Calculated properties

Cs3RbSc4S8 (R3m, no. 160) by WC (remark: doubtful: it includes the strain energy of another functional's geometry) -> energy of mixing from CsScS2 and RbScS2 in the R3m structure 2.995 meV/atom